| compound | space group | functional | remark | result |
|---|---|---|---|---|
| TaNbAs2P2 | Pm | LDA | - | calculated band gap 0.00 eV |
| AuLi2 | Immm | RPA@r2SCAN | doubtful: it includes the strain energy of another functional's geometry | formation energy -0.40 eV/atom |